{"compound": "Cu₆SnWSe₄S₄", "space_group": "Imm2", "system": "(010) in-plane biaxial strain of +0.8%", "method": "PET-OMat-S (machine-learned potential)", "total energy per atom referenced to zero strain [meV/atom]": 0.756, "mean in-plane stress σ∥ (positive = tensile) [GPa]": 0.692}
{"compound": "Rb₄AlGa₃Si₂Ge₂", "space_group": "Imm2", "system": "+0.8% strain applied along the [001] axis", "method": "r2SCAN", "total energy per atom referenced to zero strain [meV/atom]": 0.576, "uniaxial normal stress (compression negative) [GPa]": 0.768}
{"compound": "Ir₃In₂Al", "space_group": "P4/mmm", "system": "(001) in-plane biaxial strain of +3.6%, no out-of-plane cell relaxation", "method": "PET-OMat-S (machine-learned potential)", "total energy per atom referenced to zero strain [meV/atom]": 47.72, "mean in-plane stress σ∥ (positive = tensile) [GPa]": 12.14}
{"compound": "A15 V₃Au", "system": "(001) in-plane biaxial strain of -2.4%", "method": "PBEsol", "total energy per atom referenced to zero strain [meV/atom]": 21.70, "mean in-plane stress σ∥ (positive = tensile) [GPa]": -11.28}
{"compound": "Be2PN3", "space_group": "Cmc21", "system": "-0.75% uniaxial strain along [001]", "method": "PBEsol", "total energy per atom referenced to zero strain [meV/atom]": 0.749, "uniaxial normal stress (compression negative) [GPa]": -4.114}
{"compound": "PbBrI", "space_group": "P2₁/m", "system": "(100) in-plane biaxial strain of -1%", "method": "rVV10", "total energy per atom referenced to zero strain [meV/atom]": 0.654, "mean in-plane stress σ∥ (positive = tensile) [GPa]": -0.264}
{"compound": "Al₄PAs₂Sb", "space_group": "R3m", "system": "+1% strain applied along the [0001] axis", "method": "LDA", "total energy per atom referenced to zero strain [meV/atom]": 0.929, "uniaxial normal stress (compression negative) [GPa]": 1.266}
{"compound": "MgCN2", "space_group": "R-3m", "system": "+2.25% shear strain between [11-20] and [1-100]", "method": "PET-OMat-S (machine-learned potential)", "total energy per atom referenced to zero strain [meV/atom]": 0.844, "tangential stress [GPa]": 1.077}
{"compound": "gamma-Si₃N₄", "space_group": "Fd3̄m", "system": "+1.5% strain applied along the [111] axis", "method": "PET-OMat-S (machine-learned potential)", "total energy per atom referenced to zero strain [meV/atom]": 4.130, "uniaxial normal stress (compression negative) [GPa]": 10.41}
{"compound": "rutile GeO2", "space_group": "P42/mnm", "system": "-0.75% biaxial strain in the (110) plane", "method": "OFR2", "total energy per atom referenced to zero strain [meV/atom]": 2.399, "mean in-plane stress σ∥ (positive = tensile) [GPa]": -5.011}
{"compound": "GaO", "space_group": "Imm2", "system": "-0.5% strain applied along the [010] axis", "method": "LDA", "total energy per atom referenced to zero strain [meV/atom]": 0.112, "uniaxial normal stress (compression negative) [GPa]": -0.497}
{"compound": "Cd₂Hg₂ZnS₅", "space_group": "R3m", "system": "(0001) in-plane biaxial strain of -0.75%", "method": "r²SCAN+D4", "total energy per atom referenced to zero strain [meV/atom]": 0.809, "mean in-plane stress σ∥ (positive = tensile) [GPa]": -0.716}